Calculated properties

Formula & Space group & Case & Functional & Average displacement of first-nearest-neighbor atoms away from the defect site [Å] & Largest displacement magnitude among host-lattice atoms [Å] \\
\hline
ZnGeN2 & R3m & neutral N vacancy (next to 3 Ge and 1 Zn), 28-atom cell & DFT (r2SCAN) & -0.027 & 0.065 \\
Mn4CuAl5 & P4/mmm & neutral Mn vacancy (site 2 of 2), 40-atom cell & DFT (r2SCAN) & -0.007 & 0.051 \\